With PBEsol on HSE06 geometries, we obtain for an Al dangling bond (backed by three N) (charge 0; spin moment 1 μB; 0.7 Å into the Al0.25Ga0.75N from the interface at the metal face (0001) of Al0.25Ga0.75N; nearest its centre are Al at 0.0 Å, N at 1.9 Å and N at 1.9 Å) in a stack of polar-oriented Al0.25Ga0.75N with Si3N4 overlayers (remark: atoms' shifts narrowly missed their lab check; one small model of the interface) an initial-state Ga 2p binding-energy shift caused by the defect (mean over 4 atoms 3.2 Å from the defect's centre) of 0.01 eV, an initial-state Al 2p binding-energy shift caused by the defect (one atom 3.2 Å from the defect's centre) of 0.02 eV, an initial-state Ga 2p binding-energy shift caused by the defect (one atom 3.3 Å from the defect's centre) of 0.00 eV and an initial-state N 1s binding-energy shift caused by the defect (one atom 3.6 Å from the defect's centre) of -0.03 eV.
Calculations on a freestanding 0.81-nm-diameter nanowire oriented along the [111] direction of rhodium aluminide in Pm-3m (wire stoichiometry Al10Rh10, 20 atoms in the 1D unit cell, temperature 300 K, axial current flow) with PBEsol on rescaled r2SCAN geometries (remark: not checked against measurements) yield a ballistic conductance of 3.60 G₀, a ballistic conductance per cross-sectional area of 0.547 ×10¹⁵ S/m², a ratio to the bulk's ballistic conductance per area of 1.27 and a ratio to the bulk's conductivity (at the same constant relaxation time) of 0.742.
Calculations on the elementary step SiH2N(C(CH3)(NCH3))(CH3)* → SiHN(C(CH3)(NCH3))(CH3)* + H* on CsCl-structured RuSi(110) with mixed Ru/Si termination with RPBE//rev-vdW-DF2 yield an activation barrier from the adsorbed reactant of 0.49 eV.
With DFT-HSE06, we obtain for Mo_{Si} in elemental silicon-I (charge -1, spin 1/2, about D2d symmetry, nucleus: Si with 4 Si at 2.35 to 2.36 Å, 5.94 Å from the atom with the most spin, mean of 4 alike) (remark: the isotropic part lacks core polarization) a principal ²⁹Si hyperfine value (smallest in size) of -0.93 MHz, a principal ²⁹Si hyperfine value (middle in size) of -0.98 MHz and a principal ²⁹Si hyperfine value (largest in size) of -1.85 MHz.
With r2SCAN+rVV10, we obtain for the reaction Hf* + 4 F* + SiBr4(g) → Hf vacancy + HfF3Br(g) + SiFBr3(g) at a top Hf atom (originally bonded to 6 F) on amorphous HfF4 (1.39 nm^2 surface supercell) (remark: this method missed its lab check on which materials etch; one site of one small amorphous model) an overall reaction energy per atom removed of 2.62 eV.
Calculations on ordinary Al–O bond in the vicinity of the interface of amorphous Al2O3 on amorphous InGa3Zn2O8 (0.1 Å into the amorphous InGa3Zn2O8 from interface 1, total charge 0, reaction: among the atoms of Al-O + H2, a step that breaks In-O and H-H and forms In-H, Zn-O and O-H) with DFT-r2SCAN (remark: one path at one site in one model; a more direct path may be much lower; not checked against measurements) yield a forward barrier of 0.95 eV and a reverse barrier of 0.03 eV.
With DFT-r2SCAN, we obtain for an H atom (neighbours Zn at 1.82 Å (which has 3 O), Zn at 1.98 Å (4 O); nearest O at 2.49 and 2.70 Å) with the most spin in its sphere at an O vacancy holding two H (charge +1; as two H on metals; the missing O was bonded to 1 In and 3 Zn; nearest metals Zn at 2.0 Å, Zn at 2.1 Å, In at 2.2 Å, Zn at 2.8 Å and Zn at 3.3 Å) in amorphous 3:1:1 indium-gallium-zinc oxide (remark: a learned potential made the glass; the structure isn't a minimum in HSE06; this form is never the stable one in HSE06) an isotropic ¹H hyperfine coupling of 584 MHz, a principal ¹H hyperfine value (smallest in size) of 582 MHz, a principal ¹H hyperfine value (middle in size) of 583 MHz and a principal ¹H hyperfine value (largest in size) of 586 MHz.
With RPBE-D3//r2SCAN+rVV10, we obtain for AlMe2Cl adsorbed on GaAs(100)-(2×2), ending in As-S pairs (coverage 0.78 per nm², intact) (remark: not checked against measurements) an adsorption energy (against half a free [AlMe2Cl]2 molecule) of -0.58 eV.
Calculations on the reaction Cu* + Htfac(g) → Cu(tfac)* + 0.5 H2(g) (tfac = trifluoroacetylacetonate) at the added Cu atom (originally bonded to 3 Cu) on Cu(111) + adatom (1.37 nm^2 surface supercell) with rev-vdW-DF2//r2SCAN+rVV10 (remark: not checked against measurements) yield a reaction energy of the ligand's uptake of -0.83 eV.
With ωB97M-V//ωB97X-D3(BJ), we obtain for the gas-phase dissociation RuCpMe(CO)⁻ → RuMe(CO)⁻ + Cp (remark: not checked against measurements; a ground state's spin is unsure) a dissociation energy at 0 K of 3.96 eV.
With ωB97M-V//ωB97X-D3(BJ), we obtain for the gas-phase dissociation CuCp(C2H4)⁺ → Cu(C2H4)⁺ + Cp (remark: not checked against measurements) a dissociation energy at 0 K of 2.27 eV.
Calculations on the reaction of NH2OH, via its O atom, with the ZrO2 cluster model Zr(OH)3-OZr(OH)3 that breaks the Zr–O bond in aqueous solution (3 more waters included explicitly, 1 mol dm⁻³ etchant, proceeds directly with no adduct) with LC-ωPBE-D3(BJ)/SMD//B3LYP-D4 (remark: this method missed its lab check; the change with temperature is unreliable; the metal has fewer neighbors than in many solids, so may react far more easily than its film; the metal may hold too few waters; ωB97M-V's barriers on metals are below measured ones; forms with a further bridge, which can be much lower, were left out) yield a log10 of the Eyring rate per bond in s⁻¹ (80 °C, 1 mol/L of etchant) of 5.4.